Simulation summary

Within HSE06, interfacial Cl interstitial in C54-TiSi2(311) on Si(111) (1.3×10¹⁴ cm⁻²) (remark: another sort of site lies lower; an idealized interface; the same calculation in r2SCAN failed its lab check) is found to have a ΦBn of 0.41 eV and a φB,p of 0.74 eV. Within r²SCAN with HSE06 band edges, the Ge(111)/ScIr2 interface (remark: this method failed its lab check) is found to have a Schottky barrier height for electrons of 0.51 eV and a Schottky barrier height for holes of 0.14 eV. the MoSSe monolayer (S side down)/Mo(111) interface was studied in r²SCAN+rVV10 with HSE06 band edges (remark: this method failed a lab check: a barrier's change between two contacts, against spectra), where its Schottky barrier height for electrons equals 0.679 eV and its Schottky barrier height for holes equals 1.268 eV. a hexagonal NbSi2(10-10)/cubic InSb(110) Schottky contact was studied in r²SCAN+rVV10 with HSE06 band edges (remark: this method failed a lab check: a barrier's change between two metals on one substrate), where its Schottky barrier height for electrons equals -0.22 eV and its Schottky barrier height for holes equals 0.31 eV. Within r²SCAN with HSE06 band edges, the InGaP2(001)/ZrMo2 interface (remark: this method failed its lab check) is found to have a Schottky barrier height for electrons of 0.60 eV and a Schottky barrier height for holes of 1.13 eV. Within r²SCAN+rVV10 with HSE06 band edges, a hexagonal V2AlC(0001)/brownmillerite-type Ca2Al2O5(010) Schottky contact (remark: this method failed a lab check: a barrier's change between two metals on one substrate) is found to have a Schottky barrier height for electrons of 1.48 eV and a Schottky barrier height for holes of 3.80 eV. Within r²SCAN+rVV10 with HSE06 band edges, NiAl(110) on La2SiO5(−101) (X1 oxyorthosilicate structure) is found to have a Schottky barrier height for electrons of 2.43 eV. the PtS2 monolayer/Pt(100) interface was studied in r²SCAN+rVV10 with HSE06 band edges (remark: this method failed a lab check: a barrier's change between two contacts, against spectra), where its Schottky barrier height for electrons equals 1.20 eV and its Schottky barrier height for holes equals 1.451 eV. monolayer ZrNCl on Td-MoTe2 was studied in r²SCAN+rVV10 with HSE06 band edges (remark: this method failed a lab check: a barrier's change between two contacts, against spectra), where its Schottky barrier height for electrons equals 0.286 eV and its Schottky barrier height for holes equals 2.596 eV. the ZnS(110)/Be interface was studied in r²SCAN with HSE06 band edges (remark: this method failed a lab check: a barrier's change between two contacts on one III–V crystal; this method failed a lab check: a barrier's change between two nitrides or other such compounds on Si or Ge), where its Schottky barrier height for electrons equals 1.03 eV and its Schottky barrier height for holes equals 2.32 eV. Within r²SCAN+rVV10 with HSE06 band edges, an orthorhombic PdSi(111)/cubic ZrO2(111) Schottky contact (remark: this method failed a lab check: a barrier's change between two metals on one substrate) is found to have a Schottky barrier height for electrons of 1.26 eV and a Schottky barrier height for holes of 3.74 eV. the BP(001)/Be interface was studied in r²SCAN with HSE06 band edges (remark: this method failed a lab check: a barrier's change between two contacts on one III–V crystal; this method failed a lab check: a barrier's change between two nitrides or other such compounds on Si or Ge), where its Schottky barrier height for electrons equals 0.91 eV and its Schottky barrier height for holes equals 1.04 eV.